Compound  Space group  System  Functional  Remark  Result  observed
RuNi  P-3m1, trigonal  -  DFT (PBEsol)  -  formation enthalpy 0.11 eV per atom  -
B3 beryllium sulfide  -  -  HSE06 hybrid DFT  -  calculated E_g^dir 6.943 eV  -
AuPd  Pmmn, orthorhombic  -  LAK  doubtful: the average over energy may be far from the value at the Fermi level itself, and can even change the other way  density of states within about 0.2 eV of the Fermi energy 0.714 states/eV per atom; average v_F 3.719 10⁵ m/s  -
NaTl2NbSe4  I-42m  -  PET-MAD-S 1.6 (machine-learned potential)  -  min. optical phonon freq. at Γ (imag. as negative) 27.89 cm⁻¹  -
ZrTeHI  R3m, rhombohedral  -  rVV10  -  G_Hill 21.71 GPa; E_Hill 54.68 GPa; single-crystal elastic constant C11 112.5 GPa; single-crystal elastic constant C12 31.88 GPa; single-crystal elastic constant C13 11.72 GPa  -
Li2Ga2S3Se  C2, monoclinic  strained +6.75% in shear between [001] and [010]  HSE06 hybrid DFT  -  calculated E_g^dir 3.890 eV  -
InAl2GaAs2Sb2  Pm, monoclinic  +1.5% equibiaxial strain in (010), other strain components zero  r2SCAN meta-GGA  -  min. optical phonon freq. at Γ (imag. as negative) 46.85 cm⁻¹  -
MgPb2Sn2Se5  Imm2  -  DFT (PBEsol)  -  cell volume per atom 26.2 Å³/atom  -
Ga3Al2P3Sb2  Imm2  -  HSE06 hybrid DFT  -  calculated bandgap energy 1.00 eV  -
Pt5Cu  P-62m, hexagonal  -  EAM (force field)  -  K_0 249 GPa  -
SnSiO4  Cmmm, orthorhombic  +3% (010) biaxial strain  HSE06 hybrid DFT  -  calculated bandgap energy 3.30 eV  -
LiNbO3-type zinc metatitanate  R3c, rhombohedral  -  r2SCAN meta-GGA  -  lattice parameter a 5.083 Å; cell parameter along the c axis 13.75 Å; density ρ 5.222 g/cm³; average nearest-neighbor distance ⟨d_NN⟩ 1.889 Å  a = 5.095, c = 13.718 Å (LiNbO3 type); ZnTiO3 (R-3): density 5.12 g/cm³ (298 K)